Simulation summary

At the PBE level, WB [Fm-3m, no. 225] shows a net magnetization of 0.00 Bohr magnetons per atom.
At the HSEsol level, RbLaHf2O6 [R3, no. 146] shows a net magnetization of 0.00 Bohr magnetons per atom.